Calculated properties

| crystal | space group | case | theory | remark | result |
|---|---|---|---|---|---|
| theta-Al<sub>2</sub>O<sub>3</sub> | C2/m | defect pair of an Al monovacancy and a Be substitutional on Al, in the lowest form on its migration path | GGA-PBEsol | the pair may not be bound; a rival form or path lies close; not checked against measurements | relaxation volume (charge -4, Fermi level at the valence band top) -3.8 Å³; relaxation volume (charge -4, Fermi level at the conduction band bottom) -32.5 Å³ |
| cuprite Cu<sub>2</sub>O | - | defect pair of a Na substitutional on Cu and a Mg substitutional on Cu, in its lowest form at each charge | DD-r²SCAN | not checked against measurements | relaxation volume (charge +1, Fermi level at the valence band top) -13.3 Å³; relaxation volume (charge +1, Fermi level at the conduction band bottom) -10.0 Å³; slope of the formation energy with tensile biaxial strain in the (001) plane (charge +1, Fermi level at the valence band top, minimum over orientations) -6 meV/%; slope of the formation energy with tensile biaxial strain in the (001) plane (charge +1, Fermi level at the valence band top, maximum over orientations) 91 meV/%; slope of the formation energy with tensile strain under uniaxial stress along [110] (charge +1, Fermi level at the valence band top, minimum over orientations) -8 meV/%; slope of the formation energy with tensile strain under uniaxial stress along [110] (charge +1, Fermi level at the valence band top, maximum over orientations) 41 meV/% |
| HfZrO<sub>4</sub> | Pc | defect pair of a La substitutional on Zr and a C substitutional on O, an ordered alloy, in its lowest form at each charge | HSE | not checked against measurements | relaxation volume (charge +1, Fermi level at the valence band top) 17.0 Å³; relaxation volume (charge +1, Fermi level at the conduction band bottom) 18.7 Å³; slope of the formation energy with tensile biaxial strain in the (001) plane (charge +1, Fermi level at the valence band top) -406 meV/%; slope of the formation energy with tensile strain under uniaxial stress along [100] (charge +1, Fermi level at the valence band top) -258 meV/% |
| zinc-blende GaAs | F-43m | vacancy of Ga next to interstitial H, in its lowest form at each charge | r²SCAN | - | relaxation volume (charge -1, Fermi level at the valence band top) -7.5 Å³; relaxation volume (charge -1, Fermi level at the conduction band bottom) -25.3 Å³; slope of the formation energy with tensile biaxial strain in the (001) plane (charge -1, Fermi level at the valence band top, minimum over orientations) 14 meV/%; slope of the formation energy with tensile biaxial strain in the (001) plane (charge -1, Fermi level at the valence band top, maximum over orientations) 51 meV/%; slope of the formation energy with tensile strain under uniaxial stress along [110] (charge -1, Fermi level at the valence band top, minimum over orientations) -9 meV/%; slope of the formation energy with tensile strain under uniaxial stress along [110] (charge -1, Fermi level at the valence band top, maximum over orientations) 41 meV/% |
| Si<sub>2</sub>N<sub>2</sub>O | Cmc2<sub>1</sub> | defect pair of antisite O on the N sublattice and antisite N on the O sublattice, in its lowest form at each charge | DD-r²SCAN | not checked against measurements | relaxation volume (charge -2, Fermi level at the valence band top) 1.8 Å³; relaxation volume (charge -2, Fermi level at the conduction band bottom) -18.4 Å³; slope of the formation energy with tensile biaxial strain in the (001) plane (charge -2, Fermi level at the valence band top) 50 meV/%; slope of the formation energy with tensile strain under uniaxial stress along [100] (charge -2, Fermi level at the valence band top) 44 meV/% |
| zinc-blende AlAs | F-43m | defect pair of an Al monovacancy and a Zn substitutional on Al, in the lowest form on its migration path | GGA-PBEsol | the pair may not be bound; a rival form or path lies close; not checked against measurements | relaxation volume (charge -4, Fermi level at the valence band top) -13.1 Å³; relaxation volume (charge -4, Fermi level at the conduction band bottom) 1.8 Å³ |
| Ta4N3 | I4/mmm | F migration by the interstitial mechanism, on the way F takes a site of N and pushes that atom out, at the highest saddle for diffusion in three dimensions, F next to 3 Ta and 3 N, host N displaced off the lattice sites | r²SCAN | rough, from a coarse k-mesh | relaxation volume 15.6 Å³ |
| β-Ga<sub>2</sub>O<sub>3</sub> | - | defect pair of a Li substitutional on Ga and a Hf substitutional on Ga, in its lowest form at each charge | HSEsol | not checked against measurements | relaxation volume (charge 0) 10.1 Å³ |
| monoclinic ZrO<sub>2</sub> | - | defect pair of a Nb substitutional on Zr and a N substitutional on O, in its lowest form at each charge | r²SCAN | not checked against measurements | relaxation volume (charge 0) -2.4 Å³; slope of the formation energy with tensile biaxial strain in the (001) plane (charge 0) 67 meV/%; slope of the formation energy with tensile strain under uniaxial stress along [100] (charge 0) 14 meV/% |
| c-BN | - | Si interstitial, in the lowest form on its migration path | HSE | not checked against measurements | relaxation volume (charge 0) 17.7 Å³ |
| diamond cubic Si | Fd-3m | defect pair of a vacancy and a substitutional Al impurity, in its lowest form at each charge | HSE | the spin is unsure | relaxation volume (charge -1, Fermi level at the valence band top) -20.2 Å³; relaxation volume (charge -1, Fermi level at the conduction band bottom) -17.3 Å³; slope of the formation energy with tensile biaxial strain in the (001) plane (charge -1, Fermi level at the valence band top) 155 meV/%; slope of the formation energy with tensile strain under uniaxial stress along [110] (charge -1, Fermi level at the valence band top, minimum over orientations) 12 meV/%; slope of the formation energy with tensile strain under uniaxial stress along [110] (charge -1, Fermi level at the valence band top, maximum over orientations) 133 meV/% |
| RhSi | Pnma | He interstitial, most stable site, He next to 4 Si and 5 Rh | r²SCAN | rough, from a coarse k-mesh | relaxation volume 5.7 Å³ |
| HfO<sub>2</sub> | Pca2<sub>1</sub> | defect pair of a Mg substitutional on Hf and a Mg substitutional on Hf, in its lowest form at each charge | DD-r²SCAN | not checked against measurements | relaxation volume (charge -2, Fermi level at the valence band top) 4.4 Å³; relaxation volume (charge -2, Fermi level at the conduction band bottom) 0.8 Å³; slope of the formation energy with tensile biaxial strain in the (001) plane (charge -2, Fermi level at the valence band top) 15 meV/%; slope of the formation energy with tensile strain under uniaxial stress along [100] (charge -2, Fermi level at the valence band top) 80 meV/% |
| cubic Sc<sub>2</sub>O<sub>3</sub> | Ia-3 | defect pair of a H interstitial and a N substitutional on O, in its lowest form at each charge | DD-r²SCAN | the pair may not be bound; not checked against measurements | relaxation volume (charge -2, Fermi level at the valence band top) 7.5 Å³; relaxation volume (charge -2, Fermi level at the conduction band bottom) 4.9 Å³; slope of the formation energy with tensile biaxial strain in the (001) plane (charge -2, Fermi level at the valence band top, minimum over orientations) -102 meV/%; slope of the formation energy with tensile biaxial strain in the (001) plane (charge -2, Fermi level at the valence band top, maximum over orientations) -98 meV/%; slope of the formation energy with tensile strain under uniaxial stress along [110] (charge -2, Fermi level at the valence band top, minimum over orientations) -58 meV/%; slope of the formation energy with tensile strain under uniaxial stress along [110] (charge -2, Fermi level at the valence band top, maximum over orientations) -17 meV/% |
| rutile SnO2 | P42/mnm | Ga on Sn's site next to Sb on Sn's site, in its lowest form at each charge | HSE | not checked against measurements | relaxation volume (charge +1, Fermi level at the valence band top) -6.1 Å³; relaxation volume (charge +1, Fermi level at the conduction band bottom) 2.7 Å³ |
| alpha-quartz SiO<sub>2</sub> | P3<sub>2</sub>21 | defect pair of a K interstitial and a Mg substitutional on Si, in its lowest form at each charge | DD-r²SCAN | depends on the cell's size; not checked against measurements | relaxation volume (charge 0) 51.0 Å³ |